{"formula": "a-SiO2 with 4.1 surface OH sites per nm²", "case": "band of the Si-O stretch of OH bonded to Si (mixed with the motion of the slab's own bonds; the lower in wavenumber of 2 such; 4 modes per cell) at the reacting site before the step O-H* + SiMe2(NMe2)2 → O-SiMe(NMe2)2* + CH4, 1.5 nm² cell", "xc": "DFT-PBEsol", "remark": "not checked against measurements; one small patch, and a learned potential made the glass; rough, from few k-points", "IR intensity per cell summed over both in-plane directions [km/mol]": 580}